DFT results

| crystal | system | method | remark | result |
|---|---|---|---|---|
| gaseous Rh(NH2)3 | name: triamidorhodium | ωB97M-V//ωB97X-D3(BJ) | - | change in cation energy upon geometry optimization from the neutral structure -0.01 eV |
| gaseous GaClI2 | name: chlorodiiodogallium | ωB97M-V//ωB97X-D3(BJ) | - | change in cation energy upon geometry optimization from the neutral structure -0.48 eV; energy of the relaxed anion relative to the anion at the neutral geometry -1.30 eV |
| gaseous (SiMe2OMe)2O | name: 1,3-dimethoxytetramethyldisiloxane | ωB97M-V//ωB97X-D3(BJ) | - | positive-ion energy change on relaxing from the neutral's geometry (ion undergoes rearrangement) -1.32 eV |
| gaseous Fe(NO) | name: nitrosyliron | ωB97M-V//ωB97X-D3(BJ) | a ground state's spin is unsure; spin-contaminated | change in cation energy upon geometry optimization from the neutral structure -0.11 eV; energy of the relaxed anion relative to the anion at the neutral geometry -0.03 eV |
| gaseous BH3(PMe3) | name: trihydrido(trimethylphosphine)boron | ωB97M-V//ωB97X-D3(BJ) | - | change in cation energy upon geometry optimization from the neutral structure -1.19 eV |
| gaseous GeH2(iBu) | name: dihydrido(isobutyl)germanium | ωB97M-V//ωB97X-D3(BJ) | - | change in cation energy upon geometry optimization from the neutral structure -1.00 eV; energy of the relaxed anion relative to the anion at the neutral geometry -0.64 eV |
| gaseous Sc(MeCp)2 | name: bis(methylcyclopentadienyl)scandium | ωB97M-V//ωB97X-D3(BJ) | - | change in cation energy upon geometry optimization from the neutral structure -0.13 eV |
| gaseous ZrF2Cl | name: chlorodifluorozirconium | ωB97M-V//ωB97X-D3(BJ) | - | change in cation energy upon geometry optimization from the neutral structure -0.26 eV; energy of the relaxed anion relative to the anion at the neutral geometry -0.06 eV |